First-principles data

Q: What does DFT (r2SCAN) give for NaLiHgF6 in P312 (remark: without LO-TO splitting)?
A: The highest Γ-point phonon frequency is 459 cm⁻¹.

Task: estimate the hybrid DFT (HSE06) result for CaNiRhSi₂ in I4̄m2 (+2.4% uniaxial strain along [110]) (remark: without LO-TO splitting).
Answer: highest Γ-point phonon frequency 373 cm⁻¹

Q: What does MACE-MPA-0 (machine-learned potential) give for Ge₂Si₃Sn₅ in Imm2 (-0.8% biaxial strain in the (100) plane) (remark: without LO-TO splitting)?
A: The highest Γ-point phonon frequency is 361 cm⁻¹.

Task: estimate the MACE-MPA-0 (machine-learned potential) result for Ag₂CO₃ (silver carbonate) in P2₁/m (at 2.5 GPa) (remark: without LO-TO splitting).
Answer: highest Γ-point phonon frequency 1441 cm⁻¹

Task: estimate the SevenNet-0 (machine-learned potential) result for CuMoRu₅W in Amm2 (remark: without LO-TO splitting).
Answer: highest Γ-point phonon frequency 227 cm⁻¹

Task: estimate the DFT (PBEsol) result for Pd₃Rb₂Se₄ in Fmmm (on the lattice of Cs2Pd3Se4) (remark: without LO-TO splitting).
Answer: highest Γ-point phonon frequency 250 cm⁻¹

Task: estimate the AM05 result for AuSr₂ in Cmce (on the lattice of Ba2Au) (remark: doubtful: it relaxed to a cell whose proportions differ from the given one's by over 8%; without LO-TO splitting).
Answer: highest Γ-point phonon frequency 107 cm⁻¹

Task: estimate the DFT (PBEsol) result for FePt in P4/nmm (remark: without LO-TO splitting).
Answer: highest Γ-point phonon frequency 294 cm⁻¹

Task: estimate the DFT (PBEsol) result for LiBSe2 in I-42d (remark: without LO-TO splitting).
Answer: highest Γ-point phonon frequency 613 cm⁻¹

Task: estimate the DFT (r2SCAN) result for Be₂CdS₅Zn₂ in R3m (at 8 GPa) (remark: without LO-TO splitting).
Answer: highest Γ-point phonon frequency 679 cm⁻¹

Task: estimate the r2SCAN+D3(BJ) result for Ga₂In₂S₃Te in P3m1 (remark: without LO-TO splitting).
Answer: highest Γ-point phonon frequency 303 cm⁻¹

Task: estimate the PBEsol+D3(BJ) result for BeO (beryllium oxide) in Fm3̄m (remark: without LO-TO splitting).
Answer: highest Γ-point phonon frequency 207 cm⁻¹
Experiment gives BeO (bromellite, P63mc) a highest zone-centre phonon of 1097 cm⁻¹ (Raman).

Task: estimate the PET-OMat-S (machine-learned potential) result for MoPt₄ in I4/m (+1% biaxial strain in the (001) plane, other dimensions held) (remark: without LO-TO splitting).
Answer: highest Γ-point phonon frequency 158 cm⁻¹

Q: What does DFT (PBEsol) give for Al₂As₃Ga₃P₂ in Cm (remark: without LO-TO splitting)?
A: The highest Γ-point phonon frequency is 427 cm⁻¹.

Task: estimate the PET-OMAD-S (machine-learned potential) result for AlAuZr in P6₃/mmc (+1.5% uniaxial strain along [11-20]) (remark: without LO-TO splitting).
Answer: highest Γ-point phonon frequency 320 cm⁻¹

Q: What does hybrid DFT (HSE06) give for AlZr₅ in Cmmm (remark: without LO-TO splitting)?
A: The highest Γ-point phonon frequency is 245 cm⁻¹.